DFT results

ZnTe, antimony-on-zinc substitution, q = +1 by r2SCAN meta-GGA → Sb-Te bond length (4 nearest Te atoms) 2.96 angstrom, k_stretch(Sb–Te) for the 4 nearest Te atoms 3.6 eV/Å²